First-principles data

W (Im-3m), Al_W-O_i pair, supercell size: 108 sites / RPBE on rescaled r2SCAN geometries (remark: not checked against measurements; the interaction reaches far, so further shells and periodic images may matter; only an order of magnitude, with no vibrational entropy) / base-10 logarithm of the mass-action constant for pair formation at 100 °C (dilute solution, concentrations per host atom): 17.3 / base-10 logarithm of the mass-action constant for pair formation at 400 °C (dilute solution, concentrations per host atom): 9.6
Co (Fm-3m), complex of off-centre F_Co with one O interstitial, supercell size: 108 sites / DFT-r2SCAN (remark: not checked against measurements; r2SCAN overstates cobalt's moment; may include binding to the vacancy beside F; the interaction reaches far, so further shells and periodic images may matter; only an order of magnitude, with no vibrational entropy) / base-10 logarithm of the mass-action constant for pair formation at 100 °C (dilute solution, concentrations per host atom): 16.6 / base-10 logarithm of the mass-action constant for pair formation at 400 °C (dilute solution, concentrations per host atom): 9.2
Mo (Im-3m), substitutional Mn-Mn pair on Mo sites, supercell size: 108 sites / DFT-r2SCAN (remark: not checked against measurements; the functionals find different magnetic states; this functional magnetizes the host in some of these cells, perhaps spuriously; only an order of magnitude, with no vibrational entropy) / base-10 logarithm of the mass-action constant for pair formation at 100 °C (dilute solution, concentrations per host atom): 1.3 / base-10 logarithm of the mass-action constant for pair formation at 400 °C (dilute solution, concentrations per host atom): 1.0
Ir (Fm-3m), O_Ir–S_Ir defect pair, with both O and S off-center,, supercell size: 108 sites / RPBE on rescaled r2SCAN geometries (remark: not checked against measurements; may include binding to the vacancies beside the guests; the two sharing one site, which wasn't tried, may be lower; only an order of magnitude, with no vibrational entropy) / base-10 logarithm of the mass-action constant for pair formation at 100 °C (dilute solution, concentrations per host atom): 11.6 / base-10 logarithm of the mass-action constant for pair formation at 400 °C (dilute solution, concentrations per host atom): 6.5